DFT results

SiHOC(CH$_{3}$)(CHC(CH$_{3}$)(O)) on the Si-terminated PtSi(011) surface (b < a < c) | r²SCAN+rVV10//rev-vdW-DF2 (remark: the same calculation in rev-vdW-DF2 missed its lab check) | formation energy w.r.t. CH$_{4}$(g) + H$_{2}$O(g) + SiH$_{4}$(g) + H$_{2}$(g): 2.70 eV
EtCp adsorbed on Si-terminated CoSi2(111) | RPBE//rev-vdW-DF2 (remark: the same calculation in rev-vdW-DF2 missed its lab check) | formation energy (reference species: CH$_{4}$(g), H$_{2}$(g)): 8.43 eV
atomic H adsorbed on Al-terminated θ-CuAl2(001) precovered with 4.1 C2H5 per nm², 1.46 nm² cell | RPBE//rev-vdW-DF2 (remark: the same calculation in rev-vdW-DF2 missed its lab check on clean surfaces; the surface itself rearranges) | energy of formation from H$_{2}$(g): 0.00 eV | change in adsorption energy relative to the clean surface (positive = weaker binding): 0.03 eV
(CH3)3CN adsorbed on Si-terminated Mo5Si3(110) | optB88-vdW//rev-vdW-DF2 (remark: the same calculation in rev-vdW-DF2 missed its lab check) | reaction energy to form it from the gases CH$_{4}$, NH$_{3}$ and H$_{2}$: 1.35 eV